DFT results

We ran DFT-HSE06 on Co_Al in alpha-Al₂O₃ (R3̄c, No. 167) (net spin 1 μB at charge +1 and 0 μB at charge 0) (remark: such values missed their lab check) and found that its emission linewidth at 0 K for electron capture by the +1 charge state is 0.70 eV.
We ran DD-r2SCAN on Al_Hf-Va_O in monoclinic HfO₂ (P2₁/c, No. 14) (on the O site with 3 Hf neighbours at a mean 2.08 Å, net spin 0 μB at charge +1 and 1 μB at charge 0) (remark: the host also self-traps holes; such values missed their lab check) and found that its full width at half maximum of the emission band at 0 K for hole capture at charge 0 is 0.51 eV.
When Hf_Ga-Va_Ga in monoclinic Ga₂O₃ (on the Ga site with 4 O neighbours at a mean 1.84 Å and the Ga site with 4 O neighbours at a mean 1.84 Å, net spin 1 μB at charge -1 and 0 μB at charge -2, in a metastable form at charge -1) is calculated with DD-r2SCAN (remark: it has rearranged away from the named sites; one charge is never the lowest (negative U); such values missed their lab check), the emission linewidth at 0 K for electron capture by the -1 charge state is 0.60 eV.
When Va_Ga in zincblende GaP (F4̄3m, No. 216) (net spin 1 μB at charge -2 and 0 μB at charge -3) is calculated with DFT-HSE06 (remark: such values missed their lab check), the emission linewidth at 0 K for electron capture by the -2 charge state is 0.19 eV and the full width at half maximum of the emission band at 0 K for hole capture at charge -3 is 0.13 eV.